Task: estimate the PBE result for β-CoAl (remark: without LO-TO splitting).
Answer: highest phonon wavenumber at q = 0 (without LO–TO splitting) 327 cm-1

Task: estimate the rSCAN result for TiTa (Cmmm).
Answer: average DOS within approximately ±0.2 eV of the Fermi level 1.685 states/eV per atom and mean carrier speed at the Fermi energy 3.570 10⁵ m/s